First-principles data

We ran DFT-HSE06 on tetragonal MnGaGe [P4/nmm] (-2.4% [100] uniaxial strain, lateral dimensions fixed) (remark: doubtful) and found that its strain-induced change in total energy is 3.840 meV per atom and its stress along the uniaxial loading direction (positive for tension) is -2.941 GPa. We ran DFT-r2SCAN on monoclinic Rb₂CsKAg₄S₄ [C2/m] (+1% biaxial strain parallel to (100)) and found that its strain-induced change in total energy is 1.754 meV per atom and its avg. in-plane stress (+ = tension) is 1.009 GPa.